formula & system & method & remark & reaction energy per molecule relative to the uncoated surface and gas-phase molecules (negative = favorable) [eV] \\
\hline
bare α-Al2O3(0001) & ordered monolayer of the alcohol C10H5F17O (R-OH → RO* + H*, R = 1H,1H,2H,2H-perfluorodecyl, H* on a surface anion), 2.04 molecules per nm², 2 per cell & BEEF-vdW on rev-vdW-DF2 geometries & not checked against measurements; a surface atom has sunk, which raises the work function, and another form may be as low & -2.78 \\